Crystal, Symmetry, Case, Functional, Remark, Theoretical energy gap [eV], lab value
LiHgN, F-43m, -, B3LYP, "doubtful: the k-mesh, or the interpolation on it, may be too coarse", 0.41, -
beta-brass (ZnCu), No. 221, biaxially strained by +1% in the (111) plane, r2SCAN meta-GGA, -, 0.00, "unstrained ZnCu (Pm-3m): band gap 0 eV (metallic, no gap)"
CsO₃Cl, No. 160, in the unit cell of RbO₃Cl, B3LYP, -, 7.07, -
cubic BAs, F-43m, +2.4% biaxial strain in the (110) plane, PBE0@PBE, -, 2.25, unstrained BAs (F-43m): band gap 1.8 eV (approximate value)